TiPbO₃ [C2/c] was studied in DFT-r2SCAN, where its shear modulus equals 29.6 GPa, its Young's modulus equals 71.8 GPa, its Poisson ratio equals 0.21, its density equals 6.34 g/cm³, its hydrostatic bulk modulus equals 36.0 GPa and its universal anisotropy index equals 1.9. Experimentally, TiPbO3 (P4mm) has a Young's modulus of 81 GPa (298 K), a density of 7.9 g/cm³ (single crystal) and a bulk modulus of 81.56 GPa. Experimentally, TiPbO3 (phase not stated) has a Poisson's ratio of 0.2 (approximate, ceramic with TiPbO3 main phase).